Simulation summary

| Compound | Case | Method | Result |
|---|---|---|---|
| gaseous WClBr3 | name: tribromochlorotungsten | ωB97M-V//ωB97X-D3(BJ) | GS spin multiplicity 3 |
| gaseous SnFBr | name: bromofluorotin | ωB97M-V//ωB97X-D3(BJ) | GS spin multiplicity 1 |
| gaseous MoCpF2⁻ | anion of: (cyclopentadienyl)difluoromolybdenum | ωB97M-V//ωB97X-D3(BJ) | GS spin multiplicity 3 |
| gaseous Ir(Me-amd)⁺ | cation of: (N,N'-dimethylacetamidinato)iridium | ωB97M-V//ωB97X-D3(BJ) | GS spin multiplicity 2 |
| gaseous Mo(MeCp)(CO)(NO)⁺ | cation of: carbonyl(methylcyclopentadienyl)(nitrosyl)molybdenum | ωB97M-V//ωB97X-D3(BJ) | GS spin multiplicity 2 |
| gaseous Ba(OH)⁻ | anion of: hydroxobarium | ωB97M-V//ωB97X-D3(BJ) | GS spin multiplicity 1 |
| gaseous GeOCl⁺ | cation of: chlorooxogermanium | ωB97M-V//ωB97X-D3(BJ) | GS spin multiplicity 1 |
| gaseous CuBr | - | ωB97M-V//PBE0-D3(BJ) | multiplicity of the most stable spin state 1 |
| gaseous ReCl5⁺ | cation of: rhenium pentachloride | ωB97M-V//ωB97X-D3(BJ) | GS spin multiplicity 2 |
| gaseous Rh(OMe)2⁺ | rearranged, cation of: dimethoxorhodium | ωB97M-V//ωB97X-D3(BJ) | GS spin multiplicity 1 |
| gaseous WCp(CO)2(NO)⁻ | anion of: dicarbonyl(cyclopentadienyl)(nitrosyl)tungsten | ωB97M-V//ωB97X-D3(BJ) | GS spin multiplicity 2 |
| gaseous In(iPr-amd) | iPr-amd: N,N'-diisopropylacetamidinato | ωB97M-V//PBE0-D3(BJ) | multiplicity of the most stable spin state 1 |
| gaseous BiS | name: bismuth monosulfide | ωB97M-V//ωB97X-D3(BJ) | GS spin multiplicity 2 |
| gaseous RhH(CO)⁺ | cation of: carbonylhydridorhodium | ωB97M-V//ωB97X-D3(BJ) | GS spin multiplicity 2 |
| gaseous InHEt⁻ | anion of: ethylhydridoindium | ωB97M-V//ωB97X-D3(BJ) | GS spin multiplicity 1 |
| gaseous W(OSi(NH2)3)Cl4 | - | ωB97M-V//ωB97X-D3(BJ) | GS spin multiplicity 2 |